Within PET-OMat-S+D3(BJ) (machine-learned potential), a neutral Cu monovacancy (V_Cu) in BaCuBiTe3 (P-1) (36-atom simulation cell, with respect to the elemental phases) is found to have a defect formation enthalpy ΔHf of 0.18 eV. Pt2Ni5(001) surface (I4/mmm) (film thickness 12.0 Å) was studied in MEAM (force field), where its E_surf equals 2.12 J/m2. Na3BiO4(110) surface (P2/c) (film thickness 8.5 Å) was studied in PBEsol (remark: doubtful: the cell's symmetry or starting geometry may have kept it from a lower structure), where its conduction band minimum below the vacuum level equals 4.21 eV. A neutral Se-on-Te antisite (site 5 of 6) in Zn7SeTe6 (R3m) (42-atom cell, from the pure elements) was studied in r2SCAN, where its defect formation enthalpy ΔHf equals -0.45 eV. Ta3MoN4(110) surface (P2/m) (film thickness 5.0 Å) was studied in HISS (remark: doubtful: it includes the strain energy of another functional's geometry), where its E_surf equals 2.42 J/m2. Ta-site Sb (Sb_Ta) in M'-YTaO4 (1 of 4 replaced) was studied in r2SCAN, where its lattice parameter along the a axis equals 5.124 Å, its cell length b equals 5.478 Å, its unit cell dimension c equals 5.308 Å, its ⟨d⟩ from the doped site to its 6 NNs equals 2.010 Å and its volumetric strain based on volume per atom equals 0.537 %. A neutral Sc monovacancy (V_Sc) in ScIrRh6 (Fm-3m) (32-atom simulation cell, with respect to the elemental phases) was studied in r2SCAN+SOC, where its defect formation enthalpy ΔHf equals 4.10 eV. Within GW (G0W0@r2SCAN), O-site P (P_O) (site 1 of 4) in ordered LaTa0.5Nb0.5O4 (P2) (P doping level: 12.5%) is found to have a calculated widest DOS gap near the Fermi level EF of 1.611 eV and a calculated highest occupied to lowest unoccupied eigenvalue gap of 1.611 eV. Ni substituting for Cr in C11b Cr2Al (I4/mmm) (1 in 18) was studied in r2SCAN, where its density of states N(E) averaged over approximately EF ± 0.4 eV equals 0.660 states/eV per atom. Nb4Sn3 (I4/mmm) was studied in PBEsol, where its density of states N(E) averaged over approximately EF ± 0.2 eV equals 0.643 states/eV per atom, its shear modulus (VRH average) equals 75.63 GPa, its aggregate Young's modulus Y (VRH) equals 194.0 GPa, its elastic stiffness constant C11 equals 225.5 GPa, its elastic stiffness constant C12 equals 115.8 GPa and its elastic stiffness constant C13 equals 106.0 GPa. Within r2SCAN, neutral Al on the P site (Al_P) (site 3 of 7) in In5GaAlP7 (R3m) (42-atom supercell) (remark: doubtful) is found to have a total spin moment per cell of 0.249 μ_B and a largest single-site spin moment (m_max) of 0.035 μ_B. Ta substituting for Mo in MgMo2Si2 (P4/mbm) (1 in 12) was studied in r2SCAN, where its lattice parameter along the a axis equals 6.623 Å, its unit cell dimension c equals 3.328 Å, its ⟨d⟩ from the doped site to its 6 NNs equals 2.584 Å and its volumetric strain based on volume per atom equals 0.657 %. Within vdW-DF2, a neutral Ir vacancy in RuIr3O8 (R-3) (24-atom cell) is found to have a density of states N(E) averaged over approximately EF ± 0.4 eV of 0.572 states/eV per atom. Within r2SCAN, Mg4CuIn(100) surface (C2/c) (film thickness 7.6 Å) is found to have an E_surf of 0.92 J/m2. Within r2SCAN, Sn-site Se (Se_Sn) in Sn6SiO8 (I-4m2) (1 of 12 replaced) is found to have an energy of substitution of 2.61 eV. Ni6GeTe2(100) surface (I4mm) (film thickness 7.4 Å) was studied in PBEsol, where its workfunction equals 4.63 eV.